Computed values

1. H-covered AlN(000-1) surface, reaction Ga(C2H5)3(g) + H* → Ga(C2H5)2* + C2H6(g) (exchange with a surface group; the molecule's C atom bonds to the surface group's H atom, and the rest of the molecule stays on the surface) at a surface N atom, H on 3 of every 4 surface atoms, 1.00 nm² slab cell: r²SCAN+rVV10 (remark: not checked against measurements) activation energy from the adsorbed state 1.23 eV, apparent activation energy (TS relative to the separated reactants) -0.59 eV, reverse barrier from the adsorbed products 0.88 eV
2. bare Ge(001)-(2×1) surface, biaxial strain −1.5%, reaction SiH4(g) → SiH3* + H* (dissociative adsorption) at the two atoms of one dimer (bare Ge and bare Ge), 2.48 nm² supercell: r²SCAN+rVV10 (remark: this method missed its lab check on barriers) activation energy from the adsorbed state 0.60 eV, apparent activation energy (TS relative to the separated reactants) 0.23 eV, activation energy for the back reaction 1.72 eV, overall activation energy, largest rise from any state to a later one 0.60 eV
3. H-terminated Si(100)-(2×1), one H per dimer atom, etch step H2O2(g) → H2O (near the surface, with no covalent bond to it) + O (on the site's own Si and its neighbour Ge), with the surface's Si-Ge (the named bond) parted (the first reaction of H2O2 near the Si-Ge dimer bond of (*Ge)2(*GeH)SiH; Ge in place of three of the site's Si neighbours), 1.18 nm² supercell: HSE06-D3(BJ)//r²SCAN+rVV10 with a ωB97M-V cluster correction (remark: r2SCAN+rVV10 missed its lab check on barriers; another bond may react more easily) activation energy from the adsorbed state 1.29 eV, energy of the transition state relative to the isolated reactants 1.07 eV, energy barrier for the back reaction 5.85 eV, overall energy barrier (largest energy rise from any state to any later state) 1.29 eV
4. amorphous SiO2 with a surface concentration of 1.4 free –OH sites/nm², etch step (*O)3Si(OH) + HF(g) → (*O)2SiF(OH) + *OH (HF breaking the Si-O back bond, with a neighbouring group of the surface as the proton's relay), surface Si with pre-reaction bonds to O of 1.62, 1.63, 1.65 and 1.66 Å, of which the 1.63 Å one breaks, lateral cell area 1.45 nm²: r²SCAN+rVV10 (remark: this method missed its lab check on barriers; one patch of a glass that a learned potential made; one site of one small amorphous model; other bonds change too; the surface is metastable, as it has a lower form) activation energy from the adsorbed state 1.35 eV, E(TS) − E(separated reactants) 0.90 eV, energy barrier for the reverse reaction 2.37 eV
5. β-phase Si3N4 (0001) facet with areal densities [Si-H] = 6.0 nm⁻² and [NH] = 6.0 nm⁻², reaction Si-H* + HfCl4 → Si-Cl* + HfHCl3, surface cell area 1.50 nm²: r²SCAN+rVV10 (remark: this method missed its lab check on barriers) activation barrier from the adsorbed state 1.59 eV, apparent barrier (transition state vs. separated reactants) 0.92 eV
6. (100) surface of Si0.5Ge0.5 in the 2×1 reconstruction with one F at each end of every dimer, etch step (*GeF)(*Si)2SiF + HF(g) → (*Si)2SiF2 + *GeHF (HF breaking the Si-Ge dimer bond), scission of the 2.47 Å bond at the Si center initially coordinated by one F (1.60 Å), two Si (2.35, 2.36 Å) and one Ge (2.47 Å), 1.22 nm² cell: HSE06-D3(BJ)//r²SCAN+rVV10 with a ωB97M-V cluster correction (remark: r2SCAN+rVV10 missed its lab check on barriers; one random arrangement of the alloy) activation energy from the adsorbed state 1.36 eV, E(TS) − E(separated reactants) 0.95 eV, energy barrier for the reverse reaction 2.70 eV
7. Mo (110), bare, reaction HfCpCl3 → C5H4Cl3Hf* + H* (by C-H scission; HfCpCl3 = trichloro(cyclopentadienyl)hafnium), surface cell area 1.12 nm²: rev-vdW-DF2//r²SCAN+rVV10 (remark: r2SCAN+rVV10 missed its lab check on barriers; a lower path may exist; other bonds change too; the adsorbed molecule has a nearly broken bond) activation barrier from the adsorbed state 0.42 eV
8. bare Si0.5Ge0.5(001)-2×1 surface, epitaxially strained to silicon (−2.0%), reaction C (adatom) + Si (top layer) → C (top layer) + Si (adatom) (an adatom's exchange into the top layer), 2.36 nm² supercell: HSE06-D3(BJ)//r²SCAN+rVV10 (remark: not checked against measurements; one random arrangement of the alloy) forward reaction barrier, E_a,fwd 1.01 eV, activation energy for the back reaction 1.39 eV
9. bare Ru(0001), reaction Al(iBu)3 → C12H26Al* + H* (by C-H scission; Al(iBu)3 = triisobutylaluminium), 1.57 nm² cell: rev-vdW-DF2//r²SCAN+rVV10 (remark: r2SCAN+rVV10 missed its lab check on barriers; a lower path may exist) activation barrier from the adsorbed state 0.45 eV, apparent barrier (transition state vs. separated reactants) -2.18 eV
10. Cu (111), bare, reaction C5H7O2* + NH3 → Hacac + NH2* at a full inhibitor layer of acetylacetone (enol) (bound by Hacac → C5H7O2* + ½ H2; 2.7 per nm²), surface cell area 1.48 nm²: optB88-vdW//r²SCAN+rVV10 (remark: r2SCAN+rVV10 missed its lab check on layers' densities and losses; includes a rearrangement of the surface; other bonds change too) activation barrier from the adsorbed state 0.90 eV
11. GaAs(110), with one OH on each top Ga and one H on each top As, etch step *Ga + *OH + HF(g) + H2O(g) → *Ga-F + H2O(g) + H2O(g) (HF turning OH into H2O, with H2O as the proton's relay), 1.35 nm² supercell: rev-vdW-DF2//r²SCAN+rVV10 (remark: not checked against measurements; the surface is metastable, as it has a lower form) activation energy from the adsorbed state 0.19 eV, energy of the transition state relative to the isolated reactants -1.12 eV, reverse barrier from the adsorbed products 0.39 eV
12. hydroxylated α-Al2O3(0001) surface (15.3 bridging OH nm⁻²), reaction O-H* + AlMe2Cl → O-AlMeCl* + CH4 (first ligand exchange), 1.37 nm² supercell: rev-vdW-DF2//r²SCAN+rVV10 (remark: r2SCAN+rVV10 missed its lab check on barriers) activation energy from the adsorbed state 0.59 eV, apparent activation energy (TS relative to the separated reactants) -1.20 eV, reverse barrier from the adsorbed products 1.41 eV
13. disordered RuO2 layer on Ru(0001), with 3.8 OH per nm² (a model of ruthenium's native oxide), reaction O-[C4H12NSi]* + MoCl5 → O-MoCl4* + [C4H12NSi]Cl at a full inhibitor layer of bis(dimethylamino)dimethylsilane (bound by SiMe2(NMe2)2 + H* → SiC4H12N* + C2H7N; 1.9 per nm²), 1.57 nm² cell: rev-vdW-DF2//r²SCAN+rVV10 (remark: not checked against measurements; a structure isn't fully relaxed; from a constrained structure, not a true saddle; its electronic state is in doubt; one patch of a glass that a learned potential made; the adsorbed precursor is ionized, so this holds only at about one per cell; the true top may be higher) activation barrier from the adsorbed state 2.62 eV
14. clean TiN (100) facet, reaction [C6H5N]H* + Ru(EtCp)(dmpd) → [C6H5N]Ru(EtCp)* + Hdmpd (Ru(EtCp)(dmpd) = (2,4-dimethylpentadienyl)(ethylcyclopentadienyl)ruthenium) at a full inhibitor layer of aniline (bound by aniline → C6H6N* + ½ H2; 4.5 per nm²), surface cell area 1.78 nm²: optB88-vdW//r²SCAN+rVV10 (remark: not checked against measurements; from a constrained structure, not a true saddle; its electronic state is in doubt) activation barrier from the adsorbed state 7.17 eV
15. fluorinated anatase TiO2(001), with 4.7 terminal F per nm², etch step HCl(g) → Cl (on 1 Ti) + H (on 1 O) (HCl splitting its H-Cl bond, starting over Ti and O), 1.28 nm² supercell: ωB97M-V//r²SCAN+rVV10 (remark: not checked against measurements) activation energy from the adsorbed state 0.25 eV, energy of the transition state relative to the isolated reactants 0.03 eV, energy barrier for the back reaction 0.65 eV, overall energy barrier (largest energy rise from any state to any later state) 0.25 eV
16. hydroxylated (-111) surface of monoclinic ZrO2, with 4.5 bridging OH groups per nm², reaction Mo(CO)6 → Mo(CO)5* + CO, surface cell area 1.33 nm²: r²SCAN+rVV10 (remark: this method missed its lab check on barriers) activation barrier from the adsorbed state 1.03 eV, apparent barrier (transition state vs. separated reactants) 0.31 eV